Calculated properties

[LAK on r²SCAN geometries] amorphous Ga-Zn oxide (Ga:Zn = 1:2), Ga atom (bonded to 4 O; 3.61 Å from the defect) at an O vacancy holding one H (charge +1; as H on metal; the missing O was bonded to 2 Ga and 2 Zn; nearest metals Ga at 1.7 Å, Zn at 2.5 Å, Zn at 2.7 Å, Zn at 3.4 Å and Ga at 3.6 Å) (remark: such values missed their lab check; a learned potential made the glass; includes a lasting rearrangement of the glass; the sign means little, as η is near 1): quadrupole coupling C_Q of ⁷¹Ga = 7.1 MHz
[DFT (r2SCAN)] amorphous indium gallium zinc oxide with an atomic ratio of In:Ga:Zn = 1:2:1, Ga atom (bonded to 4 O at 1.87 to 1.92 Å), defect-free, melt-quenched sample 4 (remark: such values missed their lab check; a learned potential made the glass): quadrupole coupling C_Q of ⁷¹Ga = -11.9 MHz, field-gradient asymmetry η = 0.63
[DFT (r2SCAN)] amorphous InGaZnO4 generated with a cooling rate of 3 K/ps, Ga atom (bonded to 4 O; 3.94 Å from the defect) at an O vacancy (charge 0; the missing O was bonded to 2 In and 1 Ga; nearest metals Ga at 1.5 Å, In at 1.8 Å, In at 2.4 Å, Zn at 3.2 Å and Zn at 3.2 Å) (remark: such values missed their lab check; a learned potential made the glass): quadrupole coupling C_Q of ⁷¹Ga = -3.1 MHz, field-gradient asymmetry η = 0.28
[DFT (r2SCAN)] amorphous indium gallium zinc oxide with an atomic ratio of In:Ga:Zn = 1:3:2, Ga atom (bonded to 4 O; 3.39 Å from the defect) at an O vacancy holding one H (charge -1; as H on metal; the missing O was bonded to 3 Ga; nearest metals Ga at 1.4 Å, In at 2.1 Å, Zn at 2.4 Å, Ga at 3.3 Å and Ga at 3.4 Å) (remark: such values missed their lab check; a learned potential made the glass; metals trap two of the electrons, and in HSE06 such forms are almost never as stable as charge +1): quadrupole coupling C_Q of ⁷¹Ga = 17.6 MHz, field-gradient asymmetry η = 0.16
[DFT (r2SCAN)] amorphous indium gallium zinc oxide with an atomic ratio of In:Ga:Zn = 1:3:6, Ga atom (bonded to 4 O; 3.98 Å from the defect) at an O vacancy (charge 0; the missing O was bonded to 1 Ga and 3 Zn; nearest metals Zn at 2.1 Å, Zn at 2.1 Å, Zn at 2.5 Å, Ga at 2.6 Å and Ga at 3.1 Å) (remark: such values missed their lab check; a learned potential made the glass): quadrupole coupling C_Q of ⁷¹Ga = -14.8 MHz, field-gradient asymmetry η = 0.60
[LAK on r²SCAN geometries] Ga2O3 in the amorphous phase, Ga atom (bonded to 4 O; 3.67 Å from the defect) at interstitial H (charge +1; as a hydroxyl; nearest metals Ga at 2.4 Å, Ga at 2.4 Å, Ga at 2.7 Å, Ga at 2.7 Å and Ga at 2.7 Å) (remark: such values missed their lab check; a learned potential made the glass): quadrupole coupling C_Q of ⁷¹Ga = -18.5 MHz
[HSE06 on r²SCAN geometries] amorphous In-Ga oxide (In:Ga = 3:1), Ga atom (bonded to 4 O; 2.75 Å from the defect) at an O vacancy holding one H (charge -1; as H on metal; the missing O was bonded to 1 In and 2 Ga; nearest metals Ga at 1.7 Å, Ga at 1.9 Å, In at 2.0 Å, In at 3.2 Å and Ga at 3.2 Å) (remark: such values missed their lab check; a learned potential made the glass; it may ionize in a larger cell; metals trap two of the electrons, and in HSE06 such forms are almost never as stable as charge +1): quadrupole coupling C_Q of ⁷¹Ga = 20.4 MHz
[LAK on r²SCAN geometries] amorphous Ga-Zn oxide (Ga:Zn = 5:1), Ga atom (bonded to 5 O and 1 H; to 4 O without the defect; 1.84 Å from the defect) at an O vacancy holding one H (charge +1; as H on metal; the missing O was bonded to 3 Ga; nearest metals Ga at 1.8 Å, Ga at 2.0 Å, Ga at 2.0 Å, Zn at 3.2 Å and Ga at 3.4 Å) (remark: such values missed their lab check; a learned potential made the glass; includes a lasting rearrangement of the glass): quadrupole coupling C_Q of ⁷¹Ga = -21.0 MHz
[LAK on r²SCAN geometries] amorphous In-Ga-Zn oxide (In:Ga:Zn = 1:4:1), Ga atom (bonded to 5 O; to 4 O without the defect; 1.83 Å from the defect) at an O vacancy (charge +2; the missing O was bonded to 3 Ga; nearest metals Ga at 1.8 Å, Ga at 2.1 Å, Ga at 2.3 Å, In at 2.8 Å and Ga at 3.3 Å) (remark: such values missed their lab check; a learned potential made the glass; includes a lasting rearrangement of the glass): quadrupole coupling C_Q of ⁷¹Ga = -13.0 MHz
[DFT (r2SCAN)] amorphous indium gallium zinc oxide with an atomic ratio of In:Ga:Zn = 2:1:1, Ga atom (bonded to 4 O; 2.74 Å from the defect) at an O vacancy holding one H (charge +1; as H on metal; the missing O was bonded to 1 In and 2 Ga; nearest metals In at 1.9 Å, Ga at 2.4 Å, Ga at 2.7 Å, Zn at 3.2 Å and Zn at 3.3 Å) (remark: such values missed their lab check; a learned potential made the glass; the sign means little, as η is near 1): quadrupole coupling C_Q of ⁷¹Ga = 18.8 MHz, field-gradient asymmetry η = 0.93
[HSE06 on r²SCAN geometries] indium gallium oxide (amorphous, 1 In per 1 Ga), Ga atom (bonded to 4 O; 3.12 Å from the defect) at interstitial H (charge +1; as a hydroxyl; nearest metals Ga at 2.4 Å, In at 2.7 Å, In at 2.8 Å, Ga at 3.1 Å and Ga at 3.3 Å) (remark: such values missed their lab check; a learned potential made the glass): quadrupole coupling C_Q of ⁷¹Ga = 7.6 MHz